1. GeLi2O6Te (R3, #146), -1.5% biaxial strain in the (11-20) plane, other dimensions held: PBE+D3(BJ) (remark: doubtful) hole eff. mass (directional harmonic avg.) 1.960 m_e
2. In2GaAl3P6 (Cm), on the lattice of In2GaAl3As6: HSE06@PBE calculated minimum direct band gap 1.519 eV
3. γ-AlTi: GGA-PBE density of states within about 0.2 eV of the Fermi energy 0.901 states/eV per atom, Fermi velocity averaged over the Fermi surface 3.725 10⁵ m/s, direction-averaged Drude plasma frequency 4.790 eV, free-carrier plasma energy in the ab plane 4.958 eV, Drude plasma energy ħω_p along the c axis 4.437 eV, (ρλ)_avg over directions 8.973 10⁻¹⁶ Ω m²
4. Ca2N2W (C2/m, #12), +1.5% biaxial strain in the (100) plane: GGA-PBE cell volume per atom 17.2 Å³ per atom